Task: estimate the B3LYP-D4/C-PCM result for the Ge-O bond-breaking step for Ge (cluster model GeH(GeH3)2-OH) reacting with H3PO4 in water (3 added explicit waters, c(etchant) = 1 mol/L, along the associative path) (remark: this method missed its lab check; rough, as its top isn't a saddle).
Answer: rise in G at 25 °C evaluated between the same two points as the ωB97M-V barrier 42.7 kJ mol⁻¹

Q: What does B3LYP-D4/C-PCM give for the aqueous etch step in which acid hydrolysis with H3O⁺ breaks the Si-N bond of Si(OH)2-NH in silicon nitride modeled as the ring cluster Si(OH)2NH(SiH2NH)2 (3 added explicit waters, c(etchant) = 1 mol/L, along the associative path) (remark: this method missed its lab check; ωB97M-V's Si-N barriers are far below those from measured etch rates)?
A: The rise in G at 25 °C evaluated between the same two points as the ωB97M-V barrier is 52.3 kJ mol⁻¹.

Q: What does B3LYP-D4/C-PCM give for the oxidation reaction between H2O2(aq) and the germanium-silicon bond of Ge(OSiH3)2(SiH3)-SiH3 (cluster representation of SiGe with its native oxide on top) (3 extra explicit H2O, [etchant] = 1 M, multistep oxidation pathway) (remark: this method missed its lab check; ωB97M-V's barriers for Ge and SiGe are far above those from measured etch rates)?
A: The rise in G at 25 °C evaluated between the same two points as the ωB97M-V barrier is 91.6 kJ mol⁻¹.

Task: estimate the B3LYP-D4/C-PCM result for Si–O bond cleavage in Si(OSiH3)F2-OSiH3 (a cluster model of SiO2) by H2F3⁻ in aqueous solution (3 added explicit waters, c(etchant) = 1 mol/L, along the associative path) (remark: this method missed its lab check).
Answer: rise in G at 25 °C evaluated between the same two points as the ωB97M-V barrier 44.4 kJ mol⁻¹